| Formula | Symmetry | Case | Functional | Remark | Lowest charge state that is stable [e] |
|---|---|---|---|---|---|
| Si₂CN₄ | Aea2 | Cd atom occupying a C lattice site (CdC) | HSE06 hybrid DFT | a further charge may be stable | -2 |